Calculated properties

compound  symmetry  method  result
C11H12Cl2N2OS  P-1  r²SCAN+rVV10  electron DOS effective mass 13 m₀; conduction-band effective DOS at 300 K 1.2e+21 cm⁻³; energy of the next conduction band above the lowest one 0.02 eV; hole effective mass mh* 13 m₀; hole density-of-states effective mass 12 m₀; effective density of states for holes at T = 300 K 9.8e+20 cm⁻³
C4H6FO6Tb  C2/m  r²SCAN+rVV10  b-axis electron effective mass 1.1 m₀; conduction-band effective mass at 9° from the a axis 1.6 m₀; electron effective mass me* at 9° from the (001) normal 4.6 m₀
Na2ThTeO6  R-3  DFT (r2SCAN)  energy above the hull (EAH) 40 meV per atom; E_coh 5.05 eV per atom; mass per unit volume 6.10 g/cm3; heat of formation with spin-orbit effects included -2.304 eV per atom
Cs2RbPtO2  Pnnm  hybrid DFT (HSE06)  size of the largest magnetic moment inside any platinum atomic sphere 0.43 μ_B; size of the largest magnetic moment inside any oxygen atomic sphere 0.20 μ_B
Rb3Tl3CdBr8  R-3m  r²SCAN+rVV10  volume per atom 39.3 Å³ per atom
Sr4Sn4O11  P1  DFT (r2SCAN)  conduction-band effective mass at 12° from the a axis 0.39 m₀; electron effective mass m* along a direction tilted 13° from the reciprocal axis b* 0.83 m₀; electron effective mass me* at 4° from the (001) normal 2.5 m₀
Ru2Ge3  Pbcn  DFT (r2SCAN)  ΔEf -0.33 eV per atom
AcZn2PN4  I-42m  DFT (r2SCAN)  mean Zn Bader volume 10.9 Å^3; mean Ac Bader volume 20.0 Å^3; mean P Bader volume 3.7 Å^3; mean N Bader volume 13.6 Å^3